PbThI6 (R-3), substitutional thallium impurity at the lead site by r²SCAN+rVV10, against HSE06's band edges => acceptor ionization energy ΔEA from the valence band edge 0.88 eV, deepest defect transition level, from the nearer of the VBM and CBM 0.88 eV
Hf2ON2 (Iba2), substitutional scandium impurity at the hafnium site by r²SCAN, against HSE06's band edges => acceptor ionization energy ΔEA from the valence band edge 0.32 eV, deepest defect transition level, from the nearer of the VBM and CBM 0.32 eV
TaS2Cl2 (C2/m), hydrogen at an interstitial site by r²SCAN+rVV10, against HSE06's band edges => acceptor ionization energy ΔEA from the valence band edge 0.95 eV, deepest defect transition level, from the nearer of the VBM and CBM 0.95 eV
Ca3Sb2 (Pnma), substitutional sodium impurity at the calcium site by a hydrogen-like model (on r²SCAN+rVV10's band mass) => acceptor ionization energy ΔEA from the valence band edge 0.05 eV, deepest defect transition level, from the nearer of the VBM and CBM 0.05 eV
rock-salt CaSe (Fm-3m), substitutional sodium impurity at the calcium site by r²SCAN, against HSE06's band edges => acceptor ionization energy ΔEA from the valence band edge 0.26 eV, deepest defect transition level, from the nearer of the VBM and CBM 0.26 eV
Li3MgAlTe4 (Pnma), substitutional antimony impurity at the tellurium site by r²SCAN, against HSE06's band edges => acceptor ionization energy ΔEA from the valence band edge 0.95 eV, deepest defect transition level, from the nearer of the VBM and CBM 0.95 eV
Th5O6Se4 (I4/mmm), substitutional lanthanum impurity at the thorium site by a hydrogen-like model (on r²SCAN's band mass) => acceptor ionization energy ΔEA from the valence band edge 0.02 eV, deepest defect transition level, from the nearer of the VBM and CBM 0.02 eV